Computed values

- BaTaO3 (space group Pm-3m): DFT-PBEsol DOS within ~0.2 eV of EF 0.229 states/eV per atom, Voigt–Reuss–Hill shear modulus 96.67 GPa, Young's modulus E in the Hill approximation 249.1 GPa, C11 377.9 GPa, C12 105.3 GPa, C44 76.60 GPa
- C15 ZrV2 (space group Fd-3m, #227), +1.2% biaxial strain in the (001) plane: AM05 computed band gap 0.00 eV [measured: unstrained ZrV2 (Fd-3m): band gap 0 eV (a metal, no gap)]
- TaHfSe4 (space group P2/m): AM05 (remark: doubtful: it includes the strain energy of another functional's geometry) ΔHf -1.03 eV/atom
- MgGeSi2O7 (space group C2): DFT-PBE computed band gap 3.73 eV
- Br5 Ge2 K1 (space group I4/mcm, #140), on the lattice of KSn2Br5: SCAN computed band gap 2.33 eV
- Hf1 S1 Se1 (space group Cm, #8), on the lattice of TiSSe: DFT-PBEsol mean nearest-neighbour distance 2.515 Å, average Hf-site bond length (6 nearest neighbors) 2.540 Å
- Ge3 Pb1 Si2 (space group I-4m2, #119), Imm2 order: DFT-PBE DOS within ~0.4 eV of EF 0.134 states/eV per atom, ΔE vs. I-4m2 order 0.000 meV atom⁻¹
- Ag1 As1 Cl1 Fe1 (space group R3m, #160): DFT-PBEsol (remark: not the ground state) magnetic moment per atom 0.26 Bohr magnetons per atom